DFT results

monoclinic Hf1 O4 Pd1 (P2_1/c) / r²SCAN / crystal density 8.31 g/cm³ / formation energy with respect to competing phases 75 meV atom⁻¹ / cohesive energy 5.69 eV per atom